First-principles data

crystal, case, theory, remark, result
"Si(100)-(2×1), with one OH and one H on each dimer, and every OH on the same side of the row", "band of the N-C stretch of CH2 bonded to C and N (mixed with the C-C stretch of CH3 bonded to C; the lower in wavenumber of 2 such; one mode per cell) at the reacting site after the step O-H* + Hf(NEtMe)4 → O-Hf(NEtMe)3* + HNEtMe, 1.2 nm² cell", GGA-PBEsol, the product may have lower forms, mean bond length ⟨r⟩ of the stretching bonds 1.468 angstrom
β-Si3N4(10-10) with 4.5 NH2 and 4.5 NH per nm², "band of the antisymmetric N-H stretch of NH2 bonded to Si (2 modes per cell) at the reacting site after the step N-H* + HfCl4 → N-HfCl3* + HCl, 1.3 nm² cell", rev-vdW-DF2, the product may have lower forms, mean bond length ⟨r⟩ of the stretching bonds 1.020 angstrom
OH-terminated amorphous SiO₂ (4.1 OH nm⁻²), "band of the antisymmetric Si-Cl stretch of Cl bonded to Si (the lower in wavenumber of 2 such; one mode per cell) at the reacting site after the step O-H* + SiCl4 → O-SiCl3* + HCl, cell covering 1.5 square nanometres", rev-vdW-DF2, "one small patch, and a learned potential made the glass; the product may have lower forms", mean bond length ⟨r⟩ of the stretching bonds 2.049 angstrom
clean p(2×2)-reconstructed Ge(100) surface with asymmetric dimers, "band of the Ge-N stretch of N bonded to two C and Ge (one mode per cell) at the reacting site after the step SiMe3(NMe2) → SiMe3* + NMe2*, cell covering 1.3 square nanometres", rev-vdW-DF2, the product may have lower forms, mean bond length ⟨r⟩ of the stretching bonds 1.889 angstrom
hydroxylated monoclinic HfO₂(1̄11) slab carrying 2.3 bridging and 2.3 terminal OH groups per square nanometer, "band of the Zr-O stretch of OH bonded to Hf and Zr (mixed with the bend of OH bonded to Hf and Zr; one mode per cell) at the reacting site after the step O-H* + ZrCl4 → O-ZrCl3* + HCl, cell covering 1.3 square nanometres", GGA-PBEsol, the product may have lower forms, mean bond length ⟨r⟩ of the stretching bonds 2.065 angstrom
"Ru(0001), with a quarter layer of O in hcp hollows (2×2)", "band of the C-H stretch of CH3 bonded to three Ru (the lower in wavenumber of 2 such; one mode per cell) at the reacting site after the step AlMe3 → AlMe2* + Me*, 1.0 nm² cell", r²SCAN+rVV10, the product may have lower forms, mean bond length ⟨r⟩ of the stretching bonds 1.139 angstrom; Cartesian force constant of the bonded pair projected onto the bond axis 20.4 eV/Å²
OH-terminated amorphous InGaZnO₄ (6.9 OH nm⁻²), "band of the symmetric C-H stretch of CH3 bonded to Ga (2 modes per cell) at the reacting site before the step O-GaMe2* + H2O → O-GaMe(OH)* + CH4 (earlier: GaMe3 binds at O-H and loses Me as CH4), cell covering 1.2 square nanometres", r²SCAN+rVV10, "one small patch, and a learned potential made the glass", mean bond length ⟨r⟩ of the stretching bonds 1.094 angstrom; Cartesian force constant of the bonded pair projected onto the bond axis 30.2 eV/Å²
uncovered (110) face of molybdenum, "band of the Mo-C stretch of CH3 bonded to Mo and Si (mixed with the skeletal bend at Si bonded to three C and three Mo; symmetric Mo-Si stretch of Si bonded to three C and three Mo; one mode per cell) at the reacting site before the step Cl* + SiMe3* → SiMe3Cl (earlier: SiMe3Cl dissociates at its bond to Cl), cell covering 1.1 square nanometres", rev-vdW-DF2, -, mean bond length ⟨r⟩ of the stretching bonds 2.629 angstrom
hydroxylated (001) face of monoclinic-phase ZrO₂ with bridge-bonded OH at an areal density of 7.5 nm⁻², "band of the Hf-Cl stretch of Cl bonded to Hf (2 modes per cell) at the reacting site after the step O-H* + HfCl4 → O-HfCl3* + HCl, cell covering 1.1 square nanometres", GGA-PBEsol, the product may have lower forms, mean bond length ⟨r⟩ of the stretching bonds 2.390 angstrom
uncovered (111) face of iridium, "band of the symmetric Pt-C stretch of CH3 bonded to Pt (one mode per cell) at the reacting site after the step Pt(MeCp)Me3 → C9H15Pt* + H* (Pt(MeCp)Me3 dissociates at a C-H bond of the ring's methyl), cell covering 1.0 square nanometres", rev-vdW-DF2, the product may have lower forms, mean bond length ⟨r⟩ of the stretching bonds 2.058 angstrom
hydroxylated α-Al₂O₃(0001) slab bearing 15.3 bridging OH per square nanometer of surface, "band of the antisymmetric C-H stretch of CH3 bonded to Al (10 modes per cell) at the reacting site after the step O-SiMe3* + Al2Me6 → O-Al2Me5* + SiMe4 (earlier: SiMe3(NMe2) binds at O-H and loses NMe2 as HNMe2), cell covering 1.4 square nanometres", r²SCAN+rVV10, the product may have lower forms, mean bond length ⟨r⟩ of the stretching bonds 1.097 angstrom; Cartesian force constant of the bonded pair projected onto the bond axis 29.4 eV/Å²
bare Al(111), "band of the antisymmetric Mo-C stretch of C bonded to Mo and O (3 modes per cell) at the reacting site after the step Mo(CO)6 → Mo(CO)5* + CO*, 1.1 nm² cell", rev-vdW-DF2, the product may have lower forms, mean bond length ⟨r⟩ of the stretching bonds 2.055 angstrom
bare AlN(10-10), "band of the Si-N stretch of N bonded to three Al and Si (mixed with the symmetric Al-N stretch of N bonded to three Al and Si; skeletal bend at Al bonded to four N; one mode per cell) at the reacting site after the step SiMe3(NMe2) → SiMe3* + NMe2*, 0.9 nm² cell", GGA-PBEsol, the product may have lower forms, mean bond length ⟨r⟩ of the stretching bonds 1.788 angstrom
bare Ta(110), "band of the C-H stretch of CH bonded to two C and Ru (5 modes per cell) at the reacting site after the step RuCp2 → Ru(C5H5)* + C5H5*, 1.2 nm² cell", rev-vdW-DF2, the product may have lower forms, mean bond length ⟨r⟩ of the stretching bonds 1.089 angstrom